Compound & Symmetry & Case & Functional & Formation enthalpy [eV/atom] \\
\hline
PoTeSe & #156 & - & rev-vdW-DF2 & -0.06 \\
WPtSe$_{3}$ & #14 & - & r²SCAN+rVV10 & -0.45 \\
GaMn$_{4}$Ge & #10 & - & r2SCAN & -0.15 \\
Mg4Hf3V2N9 & C2/m & - & r2SCAN & -1.47 \\
HfGd$_{2}$O$_{5}$ & #63 & - & r2SCAN & -3.73 \\
SnAgCoGe$_{2}$ & #1 & - & r2SCAN & 0.05 \\
HgGeMoBr6 & P-1 & - & r²SCAN+rVV10 & -0.60 \\
CoMgSb$_{2}$ & #143 & - & r²SCAN+rVV10 & -0.16 \\
V2OS3 & P-1 & - & r²SCAN+rVV10 & -1.39 \\
ZrPt$_{2}$Se$_{4}$ & #164 & treated as non-magnetic & r²SCAN+rVV10 & -0.67 \\
TaGa$_{2}$O$_{3}$ & #11 & - & r2SCAN & -1.79 \\
BaSrIn2Se5 & Pbca & - & r2SCAN & -1.48 \\
IrTiGaO$_{5}$ & #9 & - & r²SCAN+U & -2.12 \\
RhYH$_{6}$ & #166 & - & r2SCAN & -0.46 \\
AlInB$_{2}$O$_{6}$ & #15 & - & r2SCAN & -2.57 \\
SrNb2O5 & P2/m & - & r2SCAN & -3.01 \\
InNiO$_{3}$ & #14 & - & HSE06 & -1.28 \\
NiBi$_{2}$S$_{5}$ & #12 & - & r²SCAN+rVV10 & -0.30 \\
MoSc$_{3}$N$_{5}$ & #62 & - & r2SCAN & -1.45 \\
MgGa2GeN4 & Pc & - & r2SCAN & -0.68 \\
Ir$_{3}$WSi$_{4}$ & #11 & - & r2SCAN & -0.55 \\
PtFeSi & #62 & - & r2SCAN & -0.42 \\
FeReWB$_{6}$ & #62 & - & r2SCAN & -0.29 \\
Cu$_{4}$O & #28 & - & r2SCAN & -0.25 \\
Mn2Fe3Ge & P63/mmc & - & r2SCAN & -0.02 \\
Sb$_{2}$Si$_{3}$S$_{6}$ & #217 & - & r²SCAN+rVV10 & -0.51 \\
InGe$_{3}$N$_{5}$ & #19 & - & r2SCAN & -0.09 \\
PuCuHg & P4/mmm & - & r2SCAN & -0.07 \\
Al$_{2}$FeTa & #63 & - & r2SCAN & -0.14 \\
VTiCa$_{2}$N$_{4}$ & #166 & - & r2SCAN & -1.40 \\
W$_{2}$NbCr$_{4}$O$_{14}$ & #102 & - & r²SCAN+U & -2.42 \\
Fe$_{2}$F$_{7}$ & #148 & - & r²SCAN+U & -2.30 \\